Calculated properties

- surface reaction SiCl₄_ads → SiCl₃_ads + Cl_ads on single-crystal Mo(321): rev-vdW-DF2 (remark: further bonds break past the saddle) Si-Cl bond length in the transition state (breaking bond) 2.17 angstrom, magnitude of the TS imaginary frequency with the slab atoms held fixed 61 1/cm, net atomic Bader charges summed over the adsorbate in the transition state -0.42 e, ZPE correction to Ea,fwd -0.03 eV
- SiCl_ads + H_ads -> HCl_ads + Si_ads on TaSi₂(101̄2) (Si-terminated): rev-vdW-DF2 Si-Cl bond length in the transition state (breaking bond) 2.90 angstrom, forming Cl-H bond distance at the TS 1.37 angstrom, magnitude of the TS imaginary frequency with the slab atoms held fixed 34 1/cm, net atomic Bader charges summed over the adsorbate in the transition state -0.25 e, ZPE correction to Ea,fwd -0.03 eV
- the reaction cyclo[CH(SiCl2)CHCHCHCH]* → cyclo[CH(SiCl)CHCHCHCH]* + Cl* on Si-terminated PtSi(011) (axes b < a < c): rev-vdW-DF2 Si-Cl bond length in the transition state (breaking bond) 2.94 angstrom, magnitude of the TS imaginary frequency with the slab atoms held fixed 88 1/cm, net atomic Bader charges summed over the adsorbate in the transition state -1.22 e, ZPE correction to Ea,fwd -0.04 eV
- elementary step SiClN(CH₃)₂* → SiN(CH₃)₂* + Cl* over the silicon-terminated (021) facet of C49-phase TiSi₂ (axis convention a < c < b): rev-vdW-DF2 Si-Cl bond length in the transition state (breaking bond) 2.39 angstrom, magnitude of the TS imaginary frequency with the slab atoms held fixed 68 1/cm, net atomic Bader charges summed over the adsorbate in the transition state -0.34 e, ZPE correction to Ea,fwd -0.04 eV